crystal, space group, theory, result
SrNiPuS3, "Cmcm, no. 63", r2SCAN, mean Bader atomic volume of strontium 18.6 Å3; mean Bader atomic volume of nickel 13.1 Å3; mean Bader atomic volume of plutonium 18.9 Å3; mean Bader atomic volume of sulfur 26.2 Å3
Zr3CoCu2, "Cmmm, no. 65", r2SCAN, mean Bader atomic volume of zirconium 15.3 Å3; mean Bader atomic volume of cobalt 19.4 Å3; mean Bader atomic volume of copper 18.6 Å3
CsPb(CO3)F, P-6m2, r2SCAN, mean Bader atomic volume of cesium 33.0 Å3; mean Bader atomic volume of lead 21.5 Å3; mean Bader atomic volume of carbon 3.5 Å3; mean Bader atomic volume of oxygen 15.6 Å3; mean Bader atomic volume of fluorine 17.6 Å3
Y2Cr4Ge3C3, "C2/c, no. 15", r2SCAN, mean Bader atomic volume of yttrium 13.9 Å3; mean Bader atomic volume of chromium 10.1 Å3; mean Bader atomic volume of germanium 20.4 Å3; mean Bader atomic volume of carbon 12.0 Å3
LiSr2PtN2, "Pmmm, no. 47", r2SCAN, mean Bader atomic volume of lithium 4.1 Å3; mean Bader atomic volume of strontium 19.1 Å3; mean Bader atomic volume of platinum 29.1 Å3; mean Bader atomic volume of nitrogen 20.2 Å3
HfO2 (hafnia), "Pbcn, no. 60", r2SCAN, mean Bader atomic volume of hafnium 10.0 Å3; mean Bader atomic volume of oxygen 13.4 Å3
LaAgIn6, "P4/mmm, no. 123", r2SCAN, mean Bader atomic volume of lanthanum 28.1 Å3; mean Bader atomic volume of silver 22.2 Å3; mean Bader atomic volume of indium 26.8 Å3
HfMo2Mn9, "Cm, no. 8", r2SCAN, mean Bader atomic volume of hafnium 15.0 Å3; mean Bader atomic volume of molybdenum 17.0 Å3; mean Bader atomic volume of manganese 13.2 Å3
Zr3MnFe8, "R3m, no. 160", r2SCAN, mean Bader atomic volume of zirconium 14.2 Å3; mean Bader atomic volume of manganese 14.1 Å3; mean Bader atomic volume of iron 14.5 Å3
MnNiCuGa, "F-43m, no. 216", r2SCAN, mean Bader atomic volume of manganese 11.0 Å3; mean Bader atomic volume of nickel 13.2 Å3; mean Bader atomic volume of copper 12.5 Å3; mean Bader atomic volume of gallium 13.0 Å3
Ca3Zn8Sn3, Immm, r2SCAN, mean Bader atomic volume of calcium 14.4 Å3; mean Bader atomic volume of zinc 19.7 Å3; mean Bader atomic volume of tin 29.1 Å3
Ba3In6Sn5, "Pmmn, no. 59", r2SCAN, mean Bader atomic volume of barium 30.1 Å3; mean Bader atomic volume of indium 29.5 Å3; mean Bader atomic volume of tin 35.4 Å3
Na2PaU2S6, "C2/m, no. 12", r2SCAN+rVV10, mean Bader atomic volume of sodium 9.4 Å3; mean Bader atomic volume of protactinium 20.4 Å3; mean Bader atomic volume of uranium 21.0 Å3; mean Bader atomic volume of sulfur 32.6 Å3
NbRhIn, "Immm, no. 71", r2SCAN, mean Bader atomic volume of niobium 15.5 Å3; mean Bader atomic volume of rhodium 18.8 Å3; mean Bader atomic volume of indium 17.2 Å3
RbV2SbO8, "Pnma, no. 62", r2SCAN, mean Bader atomic volume of rubidium 25.4 Å3; mean Bader atomic volume of vanadium 7.6 Å3; mean Bader atomic volume of antimony 8.8 Å3; mean Bader atomic volume of oxygen 16.2 Å3
La2Cu5Al12, R-3m, r2SCAN, mean Bader atomic volume of lanthanum 22.3 Å3; mean Bader atomic volume of copper 17.7 Å3; mean Bader atomic volume of aluminum 15.2 Å3
Ba3AgBi2O9, "P-3m1, no. 164", r2SCAN, mean Bader atomic volume of silver 12.5 Å3; mean Bader atomic volume of barium 23.4 Å3; mean Bader atomic volume of bismuth 12.8 Å3; mean Bader atomic volume of oxygen 13.8 Å3
AcPt2Si2, P4/nmm, r2SCAN, mean Bader atomic volume of actinium 22.4 Å3; mean Bader atomic volume of platinum 23.3 Å3; mean Bader atomic volume of silicon 13.5 Å3
Sc3Ni11Si4, "P63/mmc, no. 194", r2SCAN, mean Bader atomic volume of scandium 9.9 Å3; mean Bader atomic volume of nickel 12.8 Å3; mean Bader atomic volume of silicon 13.0 Å3
SrZr3N4, P63/mmc, r2SCAN, mean Bader atomic volume of strontium 15.9 Å3; mean Bader atomic volume of zirconium 11.4 Å3; mean Bader atomic volume of nitrogen 13.8 Å3
Ba2InOsO6, Fm-3m, r2SCAN, mean Bader atomic volume of barium 21.6 Å3; mean Bader atomic volume of indium 10.8 Å3; mean Bader atomic volume of osmium 10.5 Å3; mean Bader atomic volume of oxygen 12.5 Å3
NiCo2Te4, "C2/m, no. 12", r2SCAN, mean Bader atomic volume of nickel 12.3 Å3; mean Bader atomic volume of cobalt 12.1 Å3; mean Bader atomic volume of tellurium 26.1 Å3
Pt3Te2, C2/c, r2SCAN, mean Bader atomic volume of platinum 19.2 Å3; mean Bader atomic volume of tellurium 21.3 Å3
In3AsTe3, Cm, r2SCAN+rVV10, mean Bader atomic volume of indium 24.3 Å3; mean Bader atomic volume of arsenic 33.0 Å3; mean Bader atomic volume of tellurium 42.9 Å3
Ba2ThS4, "Pbam, no. 55", r2SCAN+rVV10, mean Bader atomic volume of barium 27.3 Å3; mean Bader atomic volume of thorium 21.4 Å3; mean Bader atomic volume of sulfur 33.6 Å3
Ni4Rh2Zn, "C2/m, no. 12", r2SCAN, mean Bader atomic volume of nickel 10.8 Å3; mean Bader atomic volume of rhodium 14.9 Å3; mean Bader atomic volume of zinc 10.5 Å3
C15H18N2O2S, "P-1, no. 2", r2SCAN+rVV10, mean Bader atomic volume of carbon 9.2 Å3; mean Bader atomic volume of hydrogen 6.2 Å3; mean Bader atomic volume of oxygen 15.2 Å3; mean Bader atomic volume of nitrogen 13.5 Å3; mean Bader atomic volume of sulfur 31.4 Å3
Ni5InAs, "P4/mmm, no. 123", r2SCAN, mean Bader atomic volume of nickel 12.1 Å3; mean Bader atomic volume of indium 14.4 Å3; mean Bader atomic volume of arsenic 14.7 Å3
TiPt3, "Pmmn, no. 59", r2SCAN, mean Bader atomic volume of titanium 8.8 Å3; mean Bader atomic volume of platinum 17.2 Å3
Ta4Fe7Si6, "Im-3m, no. 229", r2SCAN, mean Bader atomic volume of tantalum 13.1 Å3; mean Bader atomic volume of iron 11.6 Å3; mean Bader atomic volume of silicon 13.7 Å3
In6Ga8Sn, "R-3, no. 148", r2SCAN, mean Bader atomic volume of indium 24.8 Å3; mean Bader atomic volume of gallium 22.0 Å3; mean Bader atomic volume of tin 29.8 Å3
PtCd2Ga, "P63/mmc, no. 194", r2SCAN, mean Bader atomic volume of platinum 22.5 Å3; mean Bader atomic volume of cadmium 18.1 Å3; mean Bader atomic volume of gallium 15.4 Å3